{"formula": "clean GaAs(001)-c(4×4)β", "case": "neutral Bi atom on As's site, 1.28 nm² cell", "xc": "RPBE//r2SCAN+rVV10", "remark": "r2SCAN+rVV10 missed its lab check", "segregation energy from the eighth atomic layer to the top atomic layer (negative if favourable) [eV]": -1.4, "segregation energy from the eighth atomic layer to the second atomic layer (a fourfold site next to two anions) (negative if favourable) [eV]": -0.62, "segregation energy from the eighth atomic layer to the second atomic layer (a threefold site next to one anion) (negative if favourable) [eV]": -0.98, "segregation energy from the eighth atomic layer to the fourth atomic layer (negative if favourable) [eV]": -0.25, "segregation energy from the eighth atomic layer to the sixth atomic layer (negative if favourable) [eV]": 0.03}